Simulation summary

Fe$_5$Pb (Cmmm)
functional: SCAN+rVV10
net magnetic moment μ: 2.30 μB per atom

Ti4N3 (R-3m)
functional: GGA-PBEsol
density of states within about 0.2 eV of the Fermi energy: 0.579 states/eV per atom

Mg$_2$LaNbO$_6$ (C2/m)
functional: r²SCAN
V/N: 13.4 A^3/atom

Zr$_4$MoGa$_3$ (I4/mcm), at p = 16 GPa
functional: PET-OMat-S (machine-learned potential)
V/N: 17.0 A^3/atom